Calculated properties

## anatase cell of 8 TiO2 units with lanthanum replacing 2 of the titanium atoms and 2 Li in the interstices, lowest-energy arrangement identified, zero stress, space group P-1
r2SCAN+rVV10 results
remark: not checked against measurements; the anatase cell is partly reconstructed
⟨La–X⟩ bond length: 2.453 Å
shortest nearest-neighbour bond length at La sites: 2.344 Å
effective number of nearest neighbors around La: 6.8
largest La displacement magnitude u_max from ideal positions: 0.77 Å
⟨Ti–X⟩ bond length: 1.920 Å
shortest nearest-neighbour bond length at Ti sites: 1.819 Å

## the reaction MoO(acac)* → Mo(acac)* + O* on Mo(321), acac: acetylacetonate
optB88-vdW//rev-vdW-DF2 results
remark: the same calculation in rev-vdW-DF2 missed its lab check; the barrier may be far too high, as the path may not begin at the reactant's lowest pose
reaction barrier measured from the adsorbed reactant: 1.26 eV

## unsupported (011) nanosheet comprising 8 cationic layers of orthorhombic Pca21-Hf0.5Zr0.5O2, c-axis polarization, alternating hafnium and zirconium planes, uptake of 2 OH⁻ per 37 Å² on the positive face and as many H⁺ on the negative face
r2SCAN+rVV10 results
remark: not checked against measurements; sensitive to the arrangement of H; the k-mesh can miss a band edge
E_vac − E_CBM(bulk) at the positive polar face: 1.54 eV
electron affinity of the P− face measured from the bulk EC: 0.68 eV

## amorphous InGaZnO4 (cooled at 3 K/ps), O atom (bonded to 2 In, 1 Ga and 1 Zn at 1.96 to 2.35 Å), defect-free, quenched sample 3
r2SCAN with semicore states results
remark: such values missed their lab check; a learned potential made the glass
oxygen-17 quadrupolar coupling C_Q: 2.85 MHz

## RuCl adsorbed on Ru(0001) precovered with 11.8 O per nm², 1.02 nm² cell
rev-vdW-DF2 results
shortest adsorbate-surface Ru-Ru bond length: 2.41 Å
Ru–Cl bond distance in the adsorbate: 2.21 Å

## 5-layer stack of BN in Ab Bc Ab Ca Ac stacking, site letters run upward through the stack, cations lowercase and anions uppercase
HSE06 on r2SCAN+rVV10 geometries results
remark: not checked against measurements
V_2 − V_1 (mean electrostatic potential at each layer's atoms, layers numbered from the bottom): 129.7 mV
V_3 − V_2 (mean electrostatic potential at each layer's atoms, layers numbered from the bottom): -113.4 mV
V_4 − V_3 (mean electrostatic potential at each layer's atoms, layers numbered from the bottom): -116.3 mV
V_5 − V_4 (mean electrostatic potential at each layer's atoms, layers numbered from the bottom): -23.2 mV

## β-Si3N4(0001) with 6.0 NH2 and 6.0 NH per nm², band of the Si-N stretch of NH2 bonded to Si (mixed with the motion of the slab's own bonds; 2 modes per cell) at the reacting site before the step N-H* + Hf(MeCp)2Me(OMe) → N-Hf(MeCp)2(OMe)* + CH4, 1.5 nm² cell
r2SCAN+rVV10 results
remark: such values missed their lab check in r2SCAN+rVV10
intensity-weighted average harmonic wavenumber: 836 cm⁻¹
vibrational wavenumber in the harmonic approximation with hydrogen exchanged for deuterium: 794 cm⁻¹

## w-Al0.833B0.167N with a 180° domain wall on (10-10), IDB*-type inversion domain wall (zigzag), one random occupation of a 216-site cell
r2SCAN on r2SCAN+rVV10 geometries results
remark: not checked against measurements
σDW: 243 mJ/m²
average activation energy per unit wall area for moving a flat domain wall by one step: 461 mJ/m²

## amorphous phase of In-Ga-Zn-O with 1:3:2 cation stoichiometry, O atom (bonded to 1 In, 2 Ga and 1 Zn; 2.96 Å from the defect) at an O vacancy holding one H (charge +1; as H on metal; the missing O was bonded to 2 In and 1 Ga; nearest metals Ga at 1.8 Å, In at 2.1 Å, In at 2.2 Å, Ga at 3.1 Å and Ga at 3.2 Å)
r²SCAN results
remark: such values missed their lab check; a learned potential made the glass
oxygen-17 quadrupolar coupling C_Q: -1.44 MHz
EFG tensor asymmetry: 0.37

## antipolar Pbca phase of Hf0.5Zr0.5O2 with Sc substituted on 6.25% of the cation sites and 1.56% of the O sites vacant for charge compensation, on a (111) polar-phase template at +1% epitaxial strain, in its own energetically favored orientation, one Hf15Zr15Sc2O63 quasirandom configuration
r2SCAN+rVV10 results
cell volume normalized per cation site: 33.74 Å3
mean in-plane stress (tensile positive): 4.3 GPa

## SiCl2SiCl3 adsorbed on Si-terminated PtSi(011) (axes b < a < c)
rev-vdW-DF2 results
remark: this method missed its lab check
reaction energy to form it from the gases HCl, SiH4 and H2: -5.24 eV

## gaseous Ta(allyl)Cl4, name: (allyl)tetrachlorotantalum
ωB97X-D3(BJ) results
smallest Cl-Ta-allyl angle: 87 degrees
largest Cl-Ta-allyl angle: 146 degrees

## cubic Ge in Fd-3m, No. 227, Ge primary knock-on atom (PKA), E_PKA = 20.6 eV, one run, T = 0 K, 144 atoms, CN = 4 (Ge), initial velocity along [-1 0.19 0], 47° off the PKA→bonded neighbor vector, impact parameter b = 1.5 Å to Ge 4.5 Å ahead
r2SCAN molecular dynamics results
E_pot(t = 58.25 fs) − E_pot(perfect crystal): 11.15 eV
E_pot(t = 89.33 fs) − E_pot(perfect crystal): 12.41 eV
E_pot(t = 131.09 fs) − E_pot(perfect crystal): 14.92 eV
E_pot(t = 200.33 fs) − E_pot(perfect crystal): 16.66 eV
E_pot(t = 301.17 fs) − E_pot(perfect crystal): 12.83 eV
E_pot(t = 446.43 fs) − E_pot(perfect crystal): 12.26 eV

## two-atom system of uncharged O and S in free space, zero of energy at infinitely separated atoms, lowest electronic state obtained
scalar-relativistic LDA results
remark: not checked against measurements
interatomic potential at 0.8 Å: 63.78 eV
interatomic potential at 0.9 Å: 30.82 eV
interatomic potential at 1 Å: 12.31 eV
interatomic potential at 1.1 Å: 2.136 eV
interatomic potential at 1.2 Å: -3.265 eV
interatomic potential at 1.3 Å: -5.931 eV

## (010) facet of YF3, reaction Y* + 3 F* + 2 Hhfac(g) → Y vacancy + YF(hfac)2(g) + 2 HF(g) at a top Y atom (originally bonded to 8 F), in-plane supercell area: 1.66 nm2
r2SCAN+rVV10 results
remark: this method missed its lab check on which materials etch
overall reaction energy per atom removed: 5.17 eV

## cubic TiN in Fm-3m, No. 225, crystal surface cut parallel to the (5 -1 1) plane, unreconstructed vicinal with (100) terraces, minimum-energy edge termination in PBEsol with chemical potentials halfway between their limits, least coordinated site 3-coordinate N, 0.5 extra N per repeat compared with bulk and terraces
LDA on rescaled PBEsol geometries results
remark: not checked against measurements
surface energy per unit area (chemical potentials midway between the pure elements' limits): 2.48 J m-2

## monoclinic HfO2, N_{i} defect, total magnetization (μB): 0 for q = +3, 1 for q = +2
HSE results
remark: the host also self-traps holes; such energies were too low in their lab check
vertical hole photoionization energy of the defect in charge state +3: 2.34 eV

## hydroxylated (101) face of α-cristobalite SiO2 with 4.9 OH nm⁻² present as single silanols, band of the C-H stretch of CH2 bonded to C and N (the lower in wavenumber of 2 such; one mode per cell) at the reacting site after the step O-H* + Hf(NEtMe)4 → O-Hf(NEtMe)3* + HNEtMe, slab model with a cell area of 1.6 nm²
r2SCAN+rVV10 results
remark: the product may have lower forms
average interatomic distance in the bonds that stretch: 1.104 Å
Cartesian interatomic force constant along the bond: 26.5 eV/Å²

## bare AlN(10-10), band of the skeletal bend at Al bonded to four N (mixed with the antisymmetric Al-N stretch of N bonded to three Al and Si; skeletal bend at Si bonded to three C and N; the lower in wavenumber of 2 such; one mode per cell) at the reacting site after the step SiMe3(NMe2) → SiMe3* + NMe2*, slab model with a cell area of 0.9 nm²
r2SCAN+rVV10 results
remark: not checked against measurements; the product may have lower forms
infrared intensity I⊥ (per cell, field perpendicular to the surface plane): 2.2 km/mol

## reaction TaH2(Cp)* → TaH(Cp)* + H* on Si-terminated TaSi2(10-12)
r2SCAN+rVV10//rev-vdW-DF2 results
remark: this method puts whole depositions too far uphill; the surface itself rearranges
reaction energy with each species adsorbed separately: -0.25 eV

## gaseous CF2SH
ωB97M-V//ωB97X-D3(BJ) results
remark: not checked against measurements
adiabatic IE: 7.50 eV

## amorphous phase of In-Ga-Zn-O with 1:1:2 cation stoichiometry, O atom (bonded to 1 In and 3 Zn; 3.35 Å from the defect) at an O vacancy holding two H (charge 0; as two H on metals; the missing O was bonded to 1 In, 1 Ga and 2 Zn; nearest metals In at 1.9 Å, Zn at 2.4 Å, Zn at 2.4 Å, Ga at 2.7 Å and Zn at 3.4 Å)
r²SCAN results
remark: not checked against measurements; a learned potential made the glass; includes a lasting rearrangement of the glass; with the core hole its sign may differ
initial-state contribution to the O 1s binding energy shift from the average over O atoms in the defect-free film: 0.21 eV
defect-induced initial-state shift in the O 1s binding energy of the same atom: 0.06 eV

## bilayer of α-In2Se3 (fourfold side down) on α-In2Se3 (fourfold side up) midway between AcBbA BcCaB and AcBbA CaAbC stacking, out-of-plane pressure of 2 GPa, stacking labeled bottom to top, anions in uppercase
rev-vdW-DF2 results
remark: not checked against measurements; a layer's own planes slip at some shifts, so it may keep its form only by symmetry; sensitive to the choice of valence shells
energy (enthalpy) relative to AcBbA BcCaB stacking: 44.25 meV per unit cell
vertical separation between the closest atomic planes of neighboring layers: 2.861 Å

## F-doped silicon oxide (SiOF) with 7 at.% F (amorphous Si36F8O68 model), reaction Si-O + HF → Si-F + H-O of one molecule with one Si-O bond, representative scissile bond of 1.63 Å, attacked Si center 4-fold coordinated by O, departing O 2-fold by Si with a bond angle of 130°
r2SCAN on r2SCAN+rVV10 geometries results
remark: the same calculation in r2SCAN+rVV10 missed its lab check on reaction energies; the glass is a bond-switching model
energy of reaction from the separated gas molecule and glass, negative when energetically favored: -0.05 eV